At the PBE0-D3(BJ) level, gaseous InCl2(dmp) (dmp: 3-dimethylaminopropyl) shows a coordination bond length In-Cl, central atom to ligand of 2.360 angstrom, a coordination bond length In-C, central atom to ligand of 2.157 angstrom, a coordination bond length In-N, central atom to ligand of 2.352 angstrom, an IAO charge on the central In of 0.91 e and a QTAIM charge on the central In of 1.48 e.
According to PBE0-D3(BJ), gaseous InCl2(NCO) has a coordination bond length In-Cl, central atom to ligand of 2.287 angstrom, a coordination bond length In-N, central atom to ligand of 2.006 angstrom, an IAO charge on the central In of 1.14 e and a QTAIM charge on the central In of 1.70 e.
According to ωB97X-D3(BJ), gaseous InCl(OH2)⁻ (doublet, in loosely held pieces, anion of: aquachloroindium) has an In–Cl distance of 2.579 angstrom and an In–O distance of 3.764 angstrom.
At the PBE0-D3(BJ) level, gaseous InCl2(Me-amd) (Me-amd: N,N'-dimethylacetamidinato) shows a coordination bond length In-Cl, central atom to ligand of 2.327 angstrom, a shortest In-N bond length (center to ligand) of 2.163 angstrom, a longest In–N coordination distance at the In center of 2.167 angstrom, an IAO charge on the central In of 1.04 e and a QTAIM charge on the central In of 1.69 e.
According to PBE0-D3(BJ), gaseous InCl3(NMe3) has a coordination bond length In-Cl, central atom to ligand of 2.336 angstrom, a coordination bond length In-N, central atom to ligand of 2.278 angstrom, an IAO charge on the central In of 0.95 e and a QTAIM charge on the central In of 1.66 e.
According to ωB97X-D3(BJ), the reactant complex of the gas-phase protolysis InCl3 + N2H4 → In(NH2NH)Cl2 + HCl (singlet) has an In–Cl distance (bond broken in the reaction) of 2.33 angstrom, an In-Cl Mayer bond order (bond broken by the reaction) of 0.94, a H–N distance (bond broken in the reaction) of 1.02 angstrom, a H-N Mayer bond order (bond broken by the reaction) of 0.97, a distance between the In and N atoms that become bonded in the reaction of 2.28 angstrom and an In–N Mayer BO (bond made in the reaction) of 0.46.
At the ωB97X-D3(BJ) level, gaseous InCl2(NC4H8) (name: dichloro(pyrrolidino)indium) shows a centre-to-ligand In–Cl distance of 2.302 angstrom, an In–N distance of 1.978 angstrom, a bond angle ∠(Cl–In–Cl) of 118 degrees and a θ(Cl–In–N) of 121 degrees.
At the ωB97X-D3(BJ) level, gaseous InCl(NMe3)⁺ (doublet, cation of: chloro(trimethylamine)indium) shows an In–Cl distance of 2.300 angstrom, an In–N distance of 2.286 angstrom and a θ(Cl–In–N) of 104 degrees.
At the PBE0-D3(BJ) level, gaseous InCl2(NHtBu) shows a coordination bond length In-Cl, central atom to ligand of 2.314 angstrom, a coordination bond length In-N, central atom to ligand of 2.002 angstrom, an IAO charge on the central In of 1.02 e and a QTAIM charge on the central In of 1.60 e.
According to PBE0-D3(BJ), gaseous InCl(OiPr)2 has a coordination bond length In-Cl, central atom to ligand of 2.318 angstrom, a coordination bond length In-O, central atom to ligand of 1.976 angstrom, an IAO charge on the central In of 1.20 e and a QTAIM charge on the central In of 1.75 e.
At the ωB97X-D3(BJ) level, the exchange reaction InCl3(g) + AlI3(g) → InCl2I(g) + AlClI2(g) shows a length of the first reactant's indium–chlorine bond undergoing reaction of 2.28 angstrom, a Mayer bond order in reactant 1 of the In–Cl bond involved in the reaction of 1.06, a q(In) (Hirshfeld, reactant 1) of 0.67 e, a r(Al-I) for the reacting bond of reactant 2 of 2.43 angstrom, an Al-I Mayer BO (reacting bond, reactant 2) of 1.29 and a Hirshfeld charge of the aluminum atom in the second reactant of 0.35 e.
At the ωB97X-D3(BJ) level, gaseous InCl(NH3) (name: amminechloroindium) shows an In–Cl distance of 2.462 angstrom, an In–N distance of 2.706 angstrom and a θ(Cl–In–N) of 78 degrees.